{"formula": "β-Si3N4(0001) with 6.0 NH2 and 6.0 NH per nm²", "case": "reaction N-H* + SiMe2Cl2 → N-SiMe2Cl* + HCl (first ligand exchange), 1.50 nm² cell", "xc": "HSE06-D3(BJ)//r²SCAN+rVV10", "computed gap of the thin slab with its surface states (before the step) [eV]": 4.14, "highest occupied level of the slab (before the step, relative to vacuum) [eV]": -4.87, "lowest unoccupied level of the slab (before the step, relative to vacuum) [eV]": -0.73}
{"formula": "HfZrO4", "sg": "Pc", "case": "Rh_Hf, polar orthorhombic phase, Hf and Zr in alternate (001) planes, charge +1, spin 1, about C1 symmetry, nucleus: Zr with 7 O at 2.03 to 2.33 Å, 3.4 Å from the atom with the most spin", "xc": "DD-PBE0 on HSE06 geometries", "remark": "not checked against measurements; the sign means little, as η is near 1", "quadrupole coupling eQVzz/h of ⁹¹Zr [MHz]": -26.1}
{"formula": "amorphous HfO2 with a surface OH density of 6.7 nm⁻²", "case": "reaction O-AlCl2* + H2O → O-AlCl(OH)* + HCl (co-reactant's ligand exchange; following O-H* + AlCl3 → O-AlCl2* + HCl; the grafted Al is bonded to one O and one OH of the surface), periodic cell with a 1.19 nm² cross section", "xc": "HSE06-D3(BJ)//r²SCAN+rVV10", "remark": "not checked against measurements; one patch of a glass that a learned potential made", "adsorption energy before reaction (negative if bound) [eV]": -0.85, "reaction energy (from the separated reactants to the separated products) [eV]": 0.48, "reaction energy (from the separated reactants to the separated products, at the best site found) [eV]": 0.44, "reaction energy (from the separated reactants to the adsorbed products, before desorption) [eV]": 0.04, "desorption energy of the gaseous product [eV]": 0.44}
{"formula": "gas-phase abstraction Co(Me-amd)2 + CH3 → Co(CH3NC(CH3)NCH2)(Me-amd) + CH4", "case": "Me-amd: N,N'-dimethylacetamidinate", "xc": "r²SCAN-D4//ωB97X-D3(BJ)", "remark": "the same calculation in ωB97M-V missed its lab check on transition metals' reaction enthalpies; spin-contaminated", "reaction enthalpy at 298 K [kJ/mol]": -107.7}
{"formula": "near-interfacial V_Si center in a Si2N2O-on-Si(001) stack", "case": "Si side of interface 1, 3.5 Å in, site bound to 4 Si", "xc": "HISS", "remark": "one site in one model; a nearby site is lower; a lower state of another sort isn't counted; a broken-symmetry spin state; the same calculation in HSE06 missed its lab check", "effective correlation energy U (charge +1) [eV]": 0.33, "effective correlation energy U (charge 0) [eV]": 0.93, "effective correlation energy U (charge -1) [eV]": 0.41, "effective correlation energy U (charge -2) [eV]": 0.52}
{"formula": "bare amorphous InGaZnO4", "case": "band of the rock of CH3 bonded to Al (the 2nd highest in wavenumber of 4 such; one mode per cell) at the reacting site before the step AlMe2* → AlMe* + Me* (earlier: AlMe3 monomer dissociates at its bond to Me), 1.2 nm² cell", "xc": "GGA-PBEsol", "remark": "such values missed their lab check in r2SCAN+rVV10; one small patch, and a learned potential made the glass", "harmonic wavenumber [cm-1]": 659}
{"formula": "saddle-point geometry for O migrating into the stepped Rh(211) surface", "case": "θ_O = 1.4 atoms/nm², between the lowest energy minima in the depth ranges 0–2.15 Å and 2.15–4.3 Å", "xc": "rev-vdW-DF2", "height of O above the clean surface's top atoms [Å]": -3.00, "distance from O to the nearest Rh [Å]": 1.87, "Bader charge of O [e]": -0.84}
{"formula": "AlAs:Ge (F-43m, [Ge] = 1.4×10²¹ cm⁻³, 6.25% of the Al sublattice)", "case": "periodically repeated neutral dopants, lattice constants fixed at the undoped r2SCAN values, no SOC", "xc": "LAK on r²SCAN geometries", "remark": "not checked against measurements", "shift of the valence band edge on doping (aligned at the host's cores) [eV]": -0.030, "spectral weight kept by the valence band edge [%]": 99, "share of the valence band edge on Ge [%]": 1.6, "spin splitting of the valence band edge (minority minus majority) [eV]": 0.028, "shift of the conduction band edge on doping (aligned at the host's cores) [eV]": -0.051, "spectral weight kept by the conduction band edge [%]": 99}